Relaxed structures from a DFT study of the reaction Mg-O-H* + ZnEt2 → Mg-O-ZnEt* + C2H6 (next cycle's ligand exchange; following O-H* + MgCp2 → O-Mg(C5H5)* + CpH and then O-Mg(C5H5)* + H2O → O-Mg(OH)* + CpH; the grafted Mg is bonded to two O and one OH of the surface) on α-cristobalite SiO2(101) with 4.9 single silanols per nm²

They can include metastable forms, forms that only their symmetry keeps from distorting, and reference structures, such as a clean host or a free molecule. Many lattices were held, and may come from another functional. Learned potentials proposed many of the starting structures, and made any amorphous part.

A slab (4 C, 26 H, 1 Mg, 65 O, 32 Si and 1 Zn atoms), relaxed in r2SCAN+rVV10 with the first 40 atoms held:
129
Lattice="12.8567 0 0 -2.0524 12.6918 0 0 0 27.5" pbc="T T F"
H 7.08 2.814 6
H 3.353 5.987 6
H -0.375 9.16 6
H 8.755 12.333 6
H 1.73 0.184 6.474
H 10.859 3.357 6.474
H 7.132 6.53 6.474
H 3.405 9.703 6.474
O 5.86 1.102 7.332
O 2.133 4.275 7.332
O 11.262 7.448 7.332
O 7.535 10.621 7.332
Si 6.589 2.542 7.355
Si 2.862 5.715 7.355
Si -0.866 8.888 7.355
Si 8.264 12.061 7.355
Si 2.254 0.295 7.843
O 9.267 0.518 7.773
Si 11.383 3.467 7.843
O 5.539 3.691 7.773
Si 7.656 6.64 7.843
O 1.812 6.864 7.773
Si 3.929 9.813 7.843
O 10.941 10.037 7.773
O 0 2.816 7.898
O 9.129 5.989 7.898
O 5.402 9.162 7.898
O 1.675 12.335 7.898
Si 5.232 0.017 8.345
O 2.383 1.84 8.29
Si 1.505 3.19 8.345
O 11.512 5.013 8.29
Si 10.634 6.363 8.345
O 7.785 8.186 8.29
Si 6.907 9.536 8.345
O 4.058 11.358 8.29
O 7.806 2.577 8.414
O 4.078 5.75 8.414
O 0.351 8.923 8.414
O 9.481 12.096 8.414
Si 9.103 1.722 8.843
Si 5.381 4.894 8.849
O 10.408 2.671 8.866
O 6.68 5.855 8.861
Si 1.651 8.065 8.857
O 2.953 9.023 8.863
Si 10.778 11.235 8.852
O -0.775 12.191 8.866
O 5.294 0.633 9.829
O 10.664 7.009 9.821
O 6.879 10.208 9.822
O 1.538 3.76 9.864
O 8.863 1.147 10.334
O 5.218 4.31 10.338
O 10.562 10.639 10.337
O 1.469 7.492 10.356
Si 4.491 0.476 11.207
O 9.187 5.35 11.217
O 5.417 8.558 11.231
O -0.021 2.215 11.32
Si 0.899 3.554 11.338
Si 9.988 6.758 11.258
Si 6.228 9.951 11.273
O 1.639 11.767 11.255
O 3.583 1.764 11.461
O -0.05 4.837 11.629
O 8.968 7.968 11.587
O 5.205 11.147 11.697
Si 9.364 1.377 11.852
Si 5.656 4.567 11.876
Si 1.926 7.759 11.892
Si 11.038 10.857 11.871
O 10.798 0.688 12.068
O -0.357 10.233 12.116
O 9.513 2.936 12.233
O 7.127 3.947 12.162
O 5.797 6.146 12.195
O 3.387 7.133 12.179
O 2.044 9.335 12.21
O -1.721 12.432 12.215
O 5.621 0.456 12.418
Si 12.335 1.101 12.381
Si 8.679 4.316 12.366
O 11.14 6.757 12.391
Si 4.941 7.499 12.375
O 7.403 9.954 12.381
Si 1.173 10.692 12.41
O 1.999 3.477 12.524
Si 8.722 9.083 12.735
Si 4.963 12.346 12.733
O 8.261 0.658 12.812
Si 3.413 2.699 12.819
O 4.572 3.854 12.81
Si -0.358 5.952 12.758
O 9.983 10.088 12.836
O 0.859 7.014 12.859
O 8.94 4.999 13.826
O 5.205 8.162 13.839
O 12.499 1.728 13.87
O 1.413 11.323 13.855
O 3.536 1.801 14.109
H 9.855 4.961 14.144
H 6.126 8.162 14.14
O 8.365 8.349 14.148
O -0.702 5.239 14.185
O 4.512 11.874 14.249
Mg 4.519 0.182 14.332
H 8.705 7.454 14.276
H -0.227 4.426 14.391
H -1.623 11.899 14.535
H -0.055 1.115 14.555
H 4.66 10.973 14.561
H 2.991 9.281 15.021
C -1.38 11.775 15.593
Zn 0.337 10.838 15.683
H 10.083 10.13 15.911
H 0.858 0.093 15.999
C 3.042 9.455 16.1
H 3.743 10.282 16.273
C 10.307 11.116 16.329
H 9.38 11.702 16.268
O 4.524 0.031 16.364
H 3.509 8.569 16.544
H 1.085 8.821 16.733
C 1.663 9.758 16.695
H 2.177 11.836 16.681
H 3.964 0.685 16.798
H 10.524 10.971 17.392
H 1.757 10.029 17.756

A slab (4 C, 26 H, 1 Mg, 65 O, 32 Si and 1 Zn atoms), relaxed in r2SCAN+rVV10 with the first 40 atoms held:
129
Lattice="12.8567 0 0 -2.0524 12.6918 0 0 0 27.5" pbc="T T F"
H 7.08 2.814 6
H 3.353 5.987 6
H -0.375 9.16 6
H 8.755 12.333 6
H 1.73 0.184 6.474
H 10.859 3.357 6.474
H 7.132 6.53 6.474
H 3.405 9.703 6.474
O 5.86 1.102 7.332
O 2.133 4.275 7.332
O 11.262 7.448 7.332
O 7.535 10.621 7.332
Si 6.589 2.542 7.355
Si 2.862 5.715 7.355
Si -0.866 8.888 7.355
Si 8.264 12.061 7.355
Si 2.254 0.295 7.843
O 9.267 0.518 7.773
Si 11.383 3.467 7.843
O 5.539 3.691 7.773
Si 7.656 6.64 7.843
O 1.812 6.864 7.773
Si 3.929 9.813 7.843
O 10.941 10.037 7.773
O 0 2.816 7.898
O 9.129 5.989 7.898
O 5.402 9.162 7.898
O 1.675 12.335 7.898
Si 5.232 0.017 8.345
O 2.383 1.84 8.29
Si 1.505 3.19 8.345
O 11.512 5.013 8.29
Si 10.634 6.363 8.345
O 7.785 8.186 8.29
Si 6.907 9.536 8.345
O 4.058 11.358 8.29
O 7.806 2.577 8.414
O 4.078 5.75 8.414
O 0.351 8.923 8.414
O 9.481 12.096 8.414
Si 9.107 1.722 8.847
Si 5.381 4.893 8.847
Si 10.777 11.236 8.85
O 10.408 2.677 8.866
O 6.678 5.854 8.861
Si 1.652 8.064 8.855
O 2.952 9.024 8.864
O -0.774 12.188 8.867
O 5.302 0.635 9.828
O 10.662 7.01 9.82
O 6.853 10.216 9.821
O 1.526 3.776 9.858
O 8.923 1.142 10.347
O 5.214 4.287 10.327
O 10.531 10.647 10.332
O 1.482 7.479 10.351
Si 4.478 0.471 11.194
O 9.165 5.365 11.218
O 5.404 8.573 11.244
O 1.63 11.758 11.204
O 0.003 2.179 11.294
Si 0.879 3.55 11.325
Si 9.974 6.768 11.253
Si 6.208 9.97 11.28
O 3.56 1.759 11.426
O -0.089 4.813 11.642
O 8.956 7.981 11.571
O 5.194 11.164 11.736
Si 9.383 1.396 11.877
Si 5.648 4.549 11.864
Si 1.93 7.755 11.888
Si 11.026 10.844 11.861
O -0.37 10.199 12.052
O 10.816 0.736 12.195
O 9.516 2.961 12.229
O 7.119 3.937 12.164
O 5.784 6.131 12.155
O 3.389 7.139 12.203
O 2.038 9.334 12.189
O -1.707 12.411 12.229
Si 1.15 10.682 12.347
O 5.59 0.457 12.416
Si 12.379 1.098 12.407
Si 8.666 4.33 12.368
O 11.126 6.766 12.387
Si 4.951 7.493 12.379
O 7.401 9.98 12.37
O 1.981 3.48 12.511
Si 8.705 9.092 12.722
Si 4.941 12.386 12.748
O 8.253 0.685 12.81
Si 3.393 2.687 12.786
O 4.566 3.827 12.8
Si -0.376 5.955 12.753
O 0.854 7.002 12.839
O 9.98 10.077 12.833
O 8.923 5.008 13.829
O 5.268 8.112 13.846
O 1.35 11.35 13.781
O -0.239 1.7 13.901
O 3.443 1.773 14.068
H 9.838 4.979 14.144
H 6.202 8.116 14.11
O 8.304 8.355 14.12
H 0.675 1.665 14.216
O -0.726 5.278 14.196
H 8.734 7.516 14.327
O 4.464 11.982 14.279
Mg 4.471 0.182 14.43
H -0.235 4.488 14.444
H 4.903 11.325 14.827
H 2.875 7.527 14.983
H 3.001 9.28 15.023
H 11.092 8.951 15.135
H 10.696 11.465 15.138
H 0.596 8.609 15.239
Zn 0.304 11.323 15.499
C 2.722 8.404 15.614
C -1.56 10.981 15.919
C 1.282 8.496 16.085
C 10.888 9.513 16.052
O 1.896 12.215 16.178
H 9.816 9.412 16.257
H 3.42 8.327 16.451
H 0.966 7.598 16.624
H 1.134 9.341 16.769
H -1.794 11.517 16.846
H -1.431 9.011 16.861
H 1.794 12.689 17.004

A slab (4 C, 26 H, 1 Mg, 65 O, 32 Si and 1 Zn atoms), relaxed in r2SCAN+rVV10 with the first 40 atoms held:
129
Lattice="12.8567 0 0 -2.0524 12.6918 0 0 0 27.5" pbc="T T F"
H 7.08 2.814 6
H 3.353 5.987 6
H -0.375 9.16 6
H 8.755 12.333 6
H 1.73 0.184 6.474
H 10.859 3.357 6.474
H 7.132 6.53 6.474
H 3.405 9.703 6.474
O 5.86 1.102 7.332
O 2.133 4.275 7.332
O 11.262 7.448 7.332
O 7.535 10.621 7.332
Si 6.589 2.542 7.355
Si 2.862 5.715 7.355
Si -0.866 8.888 7.355
Si 8.264 12.061 7.355
Si 2.254 0.295 7.843
O 9.267 0.518 7.773
Si 11.383 3.467 7.843
O 5.539 3.691 7.773
Si 7.656 6.64 7.843
O 1.812 6.864 7.773
Si 3.929 9.813 7.843
O 10.941 10.037 7.773
O 0 2.816 7.898
O 9.129 5.989 7.898
O 5.402 9.162 7.898
O 1.675 12.335 7.898
Si 5.232 0.017 8.345
O 2.383 1.84 8.29
Si 1.505 3.19 8.345
O 11.512 5.013 8.29
Si 10.634 6.363 8.345
O 7.785 8.186 8.29
Si 6.907 9.536 8.345
O 4.058 11.358 8.29
O 7.806 2.577 8.414
O 4.078 5.75 8.414
O 0.351 8.923 8.414
O 9.481 12.096 8.414
Si 9.104 1.721 8.844
Si 5.382 4.897 8.844
O 10.408 2.672 8.867
O 6.681 5.853 8.864
Si 1.649 8.063 8.86
O 2.954 9.019 8.863
Si 10.778 11.237 8.857
O -0.774 12.193 8.864
O 5.304 0.642 9.831
O 10.657 7.007 9.822
O 6.881 10.196 9.825
O 1.54 3.771 9.858
O 8.875 1.137 10.332
O 5.214 4.312 10.338
O 1.462 7.467 10.349
O 10.55 10.675 10.351
Si 4.529 0.373 11.21
O 9.211 5.329 11.223
O 5.447 8.521 11.238
O 1.717 11.655 11.161
O 0.02 2.145 11.273
Si 0.863 3.526 11.304
Si 9.994 6.749 11.266
Si 6.246 9.923 11.28
O 3.565 1.633 11.508
O -0.112 4.769 11.628
O 8.962 7.94 11.612
O 5.213 11.112 11.705
Si 9.385 1.353 11.85
Si 5.694 4.555 11.863
Si 1.927 7.703 11.89
Si 11.062 10.847 11.883
O -0.331 10.216 12.047
O 10.821 0.668 12.068
O 7.153 3.922 12.141
O 3.4 7.077 12.135
O 9.536 2.911 12.228
O 5.804 6.116 12.236
O 2.043 9.265 12.235
O -1.705 12.408 12.301
O 5.643 0.413 12.433
Si 12.354 1.084 12.392
Si 8.707 4.292 12.369
O 11.156 6.751 12.388
Si 4.939 7.475 12.38
O 7.423 9.946 12.383
Si 1.201 10.652 12.385
O 2.006 3.479 12.47
Si 3.409 2.717 12.697
Si 4.994 12.31 12.746
O 8.285 0.63 12.807
O 4.613 3.784 12.788
Si -0.374 5.899 12.761
O 0.885 6.906 12.845
Si 8.737 9.073 12.752
O 10.017 10.049 12.832
O 12.516 1.818 13.83
O 8.946 4.954 13.836
O 5.165 8.147 13.843
O 1.443 11.368 13.759
O 3.491 1.779 14.042
H 9.859 4.935 14.161
O -0.74 5.17 14.172
H 6.072 8.134 14.182
O 8.355 8.377 14.174
H -0.381 4.286 14.321
O 4.569 11.845 14.271
Mg 4.633 0.001 14.447
H 8.795 7.553 14.41
H 0.064 1.283 14.544
H 4.738 10.963 14.626
H 1.327 0.07 14.752
H 3.376 2.052 14.966
H 2.937 9.701 15.299
H 10.574 10.836 15.343
H 9.661 12.336 15.442
C -1.003 12.544 15.795
C 10.519 11.793 15.87
O 4.191 0.434 16.222
H 1.011 0.804 16.347
C 2.995 9.787 16.391
Zn 0.582 11.513 16.363
H 3.643 10.641 16.631
H 3.516 8.889 16.749
H 1.009 9.058 16.8
H 10.255 11.566 16.907
H 4.723 0.346 17.014
C 1.601 9.96 17.004
H 1.687 10.004 18.098

A slab (4 C, 26 H, 1 Mg, 65 O, 32 Si and 1 Zn atoms), relaxed in r2SCAN+rVV10 with the first 40 atoms held:
129
Lattice="12.8567 0 0 -2.0524 12.6918 0 0 0 27.5" pbc="T T F"
H 7.08 2.814 6
H 3.353 5.987 6
H -0.375 9.16 6
H 8.755 12.333 6
H 1.73 0.184 6.474
H 10.859 3.357 6.474
H 7.132 6.53 6.474
H 3.405 9.703 6.474
O 5.86 1.102 7.332
O 2.133 4.275 7.332
O 11.262 7.448 7.332
O 7.535 10.621 7.332
Si 6.589 2.542 7.355
Si 2.862 5.715 7.355
Si -0.866 8.888 7.355
Si 8.264 12.061 7.355
Si 2.254 0.295 7.843
O 9.267 0.518 7.773
Si 11.383 3.467 7.843
O 5.539 3.691 7.773
Si 7.656 6.64 7.843
O 1.812 6.864 7.773
Si 3.929 9.813 7.843
O 10.941 10.037 7.773
O 0 2.816 7.898
O 9.129 5.989 7.898
O 5.402 9.162 7.898
O 1.675 12.335 7.898
Si 5.232 0.017 8.345
O 2.383 1.84 8.29
Si 1.505 3.19 8.345
O 11.512 5.013 8.29
Si 10.634 6.363 8.345
O 7.785 8.186 8.29
Si 6.907 9.536 8.345
O 4.058 11.358 8.29
O 7.806 2.577 8.414
O 4.078 5.75 8.414
O 0.351 8.923 8.414
O 9.481 12.096 8.414
Si 9.101 1.72 8.839
Si 5.381 4.896 8.842
O 10.408 2.67 8.867
O 6.681 5.853 8.865
Si 1.649 8.062 8.862
O 2.954 9.017 8.863
Si 10.777 11.239 8.852
O -0.773 12.192 8.864
O 5.319 0.647 9.83
O 10.646 6.992 9.833
O 6.893 10.177 9.836
O 1.572 3.77 9.859
O 8.847 1.118 10.314
O 5.209 4.298 10.329
O 10.538 10.685 10.345
O 1.459 7.472 10.354
O 1.784 11.596 11.111
Si 4.56 0.331 11.208
O 0.03 2.135 11.212
Si 0.89 3.502 11.299
O 9.225 5.328 11.275
Si 10.019 6.741 11.298
O 5.482 8.48 11.252
Si 6.274 9.885 11.294
O 3.568 1.558 11.539
O -0.075 4.744 11.638
O 9.016 7.95 11.672
O 5.239 11.073 11.723
Si 9.397 1.324 11.816
Si 5.71 4.506 11.851
Si 1.94 7.683 11.895
Si 11.087 10.87 11.859
O 10.834 0.621 11.972
O -0.313 10.214 11.977
O 7.169 3.865 12.097
O 3.417 7.054 12.107
O 9.565 2.879 12.189
O 5.813 6.062 12.249
Si 12.347 1.083 12.326
O 2.049 9.24 12.267
Si 1.215 10.635 12.342
O -1.665 12.433 12.277
O 5.668 0.378 12.436
Si 8.716 4.246 12.374
O 11.2 6.726 12.4
Si 4.957 7.427 12.379
O 7.44 9.902 12.408
O 2.015 3.399 12.488
Si 3.429 2.656 12.715
Si 5.021 12.286 12.744
O 8.321 0.597 12.8
O 4.637 3.715 12.769
Si -0.34 5.866 12.781
Si 8.796 9.102 12.793
O 10.053 10.108 12.841
O 0.921 6.872 12.858
O 1.398 11.416 13.691
O 12.426 1.846 13.758
O 8.892 4.823 13.876
O 5.169 8.085 13.852
O 3.56 1.788 14.121
H -0.437 4.178 14.24
H 9.796 4.926 14.202
O -0.683 5.112 14.183
H 6.046 7.98 14.243
O 8.49 8.483 14.263
O 4.587 11.834 14.273
H -0.039 1.317 14.486
H -0.813 8.822 14.503
Mg 2.584 12.633 14.496
H 1.431 0.354 14.604
H 4.941 11.049 14.703
H 9.237 8.166 14.782
H 2.957 1.933 14.868
C -0.742 8.61 15.577
C 1.206 0.19 15.667
H -0.685 7.517 15.687
H -1.901 12.58 15.739
H 1.38 8.987 15.761
H 11.165 8.935 16.026
Zn 0.322 11.289 15.985
H 1.042 2.374 16.139
C 0.447 9.342 16.22
O 2.153 12.431 16.303
C 1.485 1.435 16.515
H 2.563 1.598 16.658
H 2.656 12.193 17.08
H 0.513 9.064 17.279
H 1.097 1.311 17.53

A slab (4 C, 26 H, 1 Mg, 65 O, 32 Si and 1 Zn atoms), relaxed in r2SCAN+rVV10 with the first 40 atoms held:
129
Lattice="12.8567 0 0 -2.0524 12.6918 0 0 0 27.5" pbc="T T F"
H 7.08 2.814 6
H 3.353 5.987 6
H -0.375 9.16 6
H 8.755 12.333 6
H 1.73 0.184 6.474
H 10.859 3.357 6.474
H 7.132 6.53 6.474
H 3.405 9.703 6.474
O 5.86 1.102 7.332
O 2.133 4.275 7.332
O 11.262 7.448 7.332
O 7.535 10.621 7.332
Si 6.589 2.542 7.355
Si 2.862 5.715 7.355
Si -0.866 8.888 7.355
Si 8.264 12.061 7.355
Si 2.254 0.295 7.843
O 9.267 0.518 7.773
Si 11.383 3.467 7.843
O 5.539 3.691 7.773
Si 7.656 6.64 7.843
O 1.812 6.864 7.773
Si 3.929 9.813 7.843
O 10.941 10.037 7.773
O 0 2.816 7.898
O 9.129 5.989 7.898
O 5.402 9.162 7.898
O 1.675 12.335 7.898
Si 5.232 0.017 8.345
O 2.383 1.84 8.29
Si 1.505 3.19 8.345
O 11.512 5.013 8.29
Si 10.634 6.363 8.345
O 7.785 8.186 8.29
Si 6.907 9.536 8.345
O 4.058 11.358 8.29
O 7.806 2.577 8.414
O 4.078 5.75 8.414
O 0.351 8.923 8.414
O 9.481 12.096 8.414
Si 9.104 1.72 8.844
Si 5.382 4.897 8.845
O 10.408 2.672 8.867
O 6.681 5.853 8.864
Si 1.649 8.063 8.859
O 2.953 9.019 8.863
Si 10.778 11.237 8.856
O -0.775 12.193 8.864
O 5.306 0.642 9.831
O 10.656 7.006 9.823
O 6.881 10.197 9.825
O 1.538 3.77 9.859
O 8.875 1.136 10.332
O 5.215 4.314 10.34
O 1.46 7.464 10.346
O 10.553 10.671 10.349
Si 4.529 0.377 11.21
O 9.212 5.329 11.228
O 5.446 8.522 11.237
O 1.711 11.662 11.165
O 0.016 2.15 11.28
Si 0.861 3.529 11.306
Si 9.993 6.75 11.267
Si 6.244 9.924 11.279
O 3.568 1.64 11.505
O -0.11 4.775 11.629
O 8.961 7.942 11.612
O 5.211 11.112 11.703
Si 9.385 1.351 11.85
Si 5.695 4.557 11.866
Si 1.928 7.705 11.885
Si 11.064 10.846 11.882
O 10.82 0.666 12.069
O 7.152 3.923 12.147
O 3.399 7.074 12.131
O -0.329 10.214 12.051
O 9.535 2.91 12.228
O 5.805 6.118 12.239
O 2.048 9.267 12.223
O -1.702 12.409 12.293
O 5.642 0.414 12.435
Si 12.354 1.082 12.393
Si 8.708 4.291 12.372
O 11.156 6.755 12.39
Si 4.937 7.476 12.379
O 7.42 9.945 12.384
Si 1.203 10.651 12.385
O 2.006 3.482 12.472
Si 3.409 2.72 12.697
Si 4.992 12.31 12.745
O 8.284 0.629 12.807
O 4.611 3.788 12.79
Si -0.373 5.907 12.761
O 0.886 6.915 12.845
Si 8.736 9.076 12.751
O 10.015 10.053 12.829
O 12.516 1.805 13.837
O 8.949 4.948 13.84
O 5.157 8.151 13.842
O 1.45 11.357 13.764
O 3.488 1.777 14.039
H 9.862 4.929 14.163
O -0.735 5.182 14.176
H 6.062 8.133 14.187
O 8.357 8.382 14.174
H -0.365 4.304 14.332
O 4.568 11.841 14.269
H 8.809 7.567 14.419
Mg 2.576 12.69 14.449
H 0.06 1.265 14.548
H 4.741 10.958 14.619
H 1.339 0.036 14.76
H 3.387 2.049 14.965
H 2.911 9.689 15.387
H 10.628 10.769 15.373
H 9.676 12.246 15.389
C -1.007 12.525 15.801
C 10.534 11.742 15.864
O 4.193 0.459 16.221
H 0.972 0.794 16.333
Zn 0.584 11.542 16.43
C 3.003 9.832 16.471
H 3.653 10.701 16.644
H 3.541 8.958 16.86
H 10.242 11.545 16.9
H 4.734 0.383 17.008
H 1.038 9.115 16.994
C 1.629 10.031 17.122
H 1.754 10.143 18.208

A slab (4 C, 26 H, 1 Mg, 65 O, 32 Si and 1 Zn atoms), relaxed in r2SCAN+rVV10 with the first 40 atoms held:
129
Lattice="12.8567 0 0 -2.0524 12.6918 0 0 0 27.5" pbc="T T F"
H 7.08 2.814 6
H 3.353 5.987 6
H -0.375 9.16 6
H 8.755 12.333 6
H 1.73 0.184 6.474
H 10.859 3.357 6.474
H 7.132 6.53 6.474
H 3.405 9.703 6.474
O 5.86 1.102 7.332
O 2.133 4.275 7.332
O 11.262 7.448 7.332
O 7.535 10.621 7.332
Si 6.589 2.542 7.355
Si 2.862 5.715 7.355
Si -0.866 8.888 7.355
Si 8.264 12.061 7.355
Si 2.254 0.294 7.843
O 9.266 0.518 7.774
Si 11.383 3.467 7.843
O 5.539 3.691 7.774
Si 7.656 6.64 7.843
O 1.812 6.864 7.774
Si 3.929 9.813 7.843
O 10.942 10.037 7.774
O 0 2.816 7.898
O 9.129 5.989 7.898
O 5.402 9.162 7.898
O 1.675 12.335 7.898
Si 5.232 0.017 8.345
O 2.383 1.84 8.29
Si 1.505 3.19 8.345
O 11.512 5.013 8.29
Si 10.634 6.363 8.345
O 7.785 8.186 8.29
Si 6.907 9.536 8.345
O 4.058 11.358 8.29
O 7.806 2.577 8.414
O 4.078 5.75 8.414
O 0.351 8.923 8.414
O 9.48 12.096 8.414
Si 9.109 1.72 8.851
O 10.408 2.678 8.868
Si 5.379 4.895 8.856
O 6.682 5.849 8.865
Si 1.65 8.064 8.854
O 2.955 9.019 8.865
Si 10.779 11.236 8.855
O -0.777 12.194 8.865
O 5.228 0.648 9.84
O 1.513 3.843 9.816
O 10.649 7.007 9.824
O 6.957 10.181 9.819
O 1.458 7.465 10.341
O 10.561 10.653 10.344
O 8.931 1.141 10.353
O 5.198 4.345 10.367
O 0.051 2.189 11.246
O 9.172 5.367 11.247
O 5.452 8.522 11.199
Si 6.26 9.922 11.238
O 1.66 11.717 11.243
Si 4.518 0.418 11.277
Si 0.832 3.611 11.254
Si 9.969 6.78 11.263
O 5.239 11.143 11.54
O -0.19 4.822 11.576
O 8.952 7.993 11.589
O 3.575 1.672 11.652
Si 9.404 1.375 11.885
Si 5.651 4.569 11.909
Si 1.911 7.727 11.876
Si 11.058 10.863 11.876
O 3.387 7.116 12.147
O -0.35 10.216 12.104
O 10.864 0.773 12.185
O 7.118 3.956 12.186
O 2.034 9.291 12.204
O -1.676 12.436 12.224
O 9.487 2.94 12.255
O 5.77 6.138 12.291
O 5.706 0.387 12.413
Si 12.429 1.13 12.387
O 1.994 3.656 12.372
Si 8.671 4.327 12.391
O 11.119 6.798 12.4
Si 4.926 7.511 12.363
O 7.383 9.956 12.401
Si 1.183 10.667 12.425
Si -0.406 5.938 12.735
Si 8.723 9.107 12.746
Si 5.025 12.272 12.659
O 8.323 0.582 12.815
Si 3.309 2.809 12.79
O 0.862 6.935 12.827
O 9.979 10.115 12.835
O 4.596 3.798 12.859
O 5.169 8.272 13.799
O 1.451 11.288 13.844
O -0.158 1.79 13.851
O 8.93 4.991 13.858
H 6.069 8.182 14.149
H 5.004 10.558 14.139
O 4.715 11.486 14.104
H 0.76 1.759 14.165
O 2.932 2.186 14.227
H 9.85 4.969 14.163
O -0.758 5.208 14.151
O 8.361 8.381 14.161
H -0.317 4.373 14.346
H 8.773 7.53 14.346
H 3.656 1.765 14.767
Mg 2.854 11.967 14.852
H 5.604 1.805 15.385
O 4.981 1.079 15.479
H 3.095 10.336 16.137
H 0.584 10.865 16.327
C 2.686 10.962 16.959
C 1.212 10.567 17.172
H 1.091 9.486 17.298
Zn 5.055 0.23 17.421
H 4.923 3.31 17.381
H 6.634 2.93 17.56
H 3.286 10.575 17.794
C 5.681 2.981 18.099
H 0.805 11.048 18.066
C 5.314 1.636 18.735
H 5.783 3.779 18.844
H 4.391 1.738 19.318
H 6.082 1.334 19.457

A slab (2 C, 20 H, 1 Mg, 65 O, 32 Si and 1 Zn atoms), relaxed in r2SCAN+rVV10 with the first 40 atoms held:
121
Lattice="12.8567 0 0 -2.0524 12.6918 0 0 0 27.5" pbc="T T F"
H 7.08 2.814 6
H 3.353 5.987 6
H -0.375 9.16 6
H 8.755 12.333 6
H 1.73 0.184 6.474
H 10.859 3.357 6.474
H 7.132 6.53 6.474
H 3.405 9.703 6.474
O 5.86 1.102 7.332
O 2.133 4.275 7.332
O 11.262 7.448 7.332
O 7.535 10.621 7.332
Si 6.589 2.542 7.355
Si 2.862 5.715 7.355
Si -0.866 8.888 7.355
Si 8.264 12.061 7.355
Si 2.254 0.295 7.843
O 9.267 0.518 7.773
Si 11.383 3.467 7.843
O 5.539 3.691 7.773
Si 7.656 6.64 7.843
O 1.812 6.864 7.773
Si 3.929 9.813 7.843
O 10.941 10.037 7.773
O 0 2.816 7.898
O 9.129 5.989 7.898
O 5.402 9.162 7.898
O 1.675 12.335 7.898
Si 5.232 0.017 8.345
O 2.383 1.84 8.29
Si 1.505 3.19 8.345
O 11.512 5.013 8.29
Si 10.634 6.363 8.345
O 7.785 8.186 8.29
Si 6.907 9.536 8.345
O 4.058 11.358 8.29
O 7.806 2.577 8.414
O 4.078 5.75 8.414
O 0.351 8.923 8.414
O 9.481 12.096 8.414
Si 9.108 1.722 8.848
O 10.407 2.678 8.866
Si 5.38 4.896 8.854
O 6.681 5.851 8.862
Si 1.649 8.065 8.856
O 2.955 9.019 8.863
Si 10.778 11.235 8.856
O -0.777 12.192 8.863
O 1.506 3.798 9.841
O 10.642 7.01 9.821
O 6.927 10.197 9.813
O 5.285 0.609 9.852
O 10.551 10.649 10.343
O 8.922 1.15 10.352
O 5.201 4.347 10.359
O 1.448 7.491 10.351
Si 4.474 0.425 11.233
O 9.118 5.392 11.231
Si 9.938 6.792 11.249
O 5.386 8.564 11.187
Si 6.207 9.956 11.224
O 1.583 11.744 11.225
O -0.046 2.203 11.268
Si 0.817 3.581 11.285
O 3.599 1.741 11.507
O 5.184 11.186 11.516
O -0.165 4.835 11.586
O 8.927 8.015 11.558
Si 9.336 1.414 11.893
Si 5.602 4.6 11.91
Si 1.873 7.769 11.894
Si 11.01 10.87 11.886
O -0.397 10.241 12.146
O 7.069 3.993 12.224
O 3.344 7.156 12.18
O 1.989 9.335 12.226
O -1.757 12.448 12.222
O 10.774 0.787 12.252
O 9.439 2.979 12.251
O 5.733 6.177 12.261
Si 12.349 1.138 12.409
O 1.939 3.546 12.444
Si 8.624 4.367 12.392
O 11.083 6.789 12.391
Si 4.887 7.547 12.361
O 7.335 9.975 12.381
Si 1.137 10.71 12.446
O 5.573 0.337 12.493
Si -0.428 5.952 12.731
Si 8.669 9.114 12.723
Si 4.96 12.272 12.674
O 8.191 0.674 12.795
Si 3.32 2.743 12.792
O 4.517 3.857 12.83
O 0.815 6.978 12.835
O 9.921 10.124 12.835
O 8.913 5.047 13.848
O 5.153 8.307 13.791
O 1.413 11.376 13.843
O -0.216 1.772 13.882
O 3.219 1.898 14.12
H 9.842 5.037 14.129
O -0.786 5.22 14.147
H 6.07 8.257 14.107
O 8.297 8.352 14.117
H 4.838 10.531 14.127
O 4.878 11.504 14.133
H 0.712 1.735 14.162
H 8.651 7.462 14.243
H -0.348 4.382 14.335
Mg 4.228 0.307 14.38
H 7.943 11.981 14.472
H 7.567 10.633 15.541
C 7.957 11.655 15.515
O 5.623 0.695 15.698
H 9.008 11.606 15.822
Zn 7.38 0.093 15.882
H 5.459 1.526 16.154
H 9.656 0.907 16.417
C 7.16 12.597 16.421
H 7.188 12.256 17.461
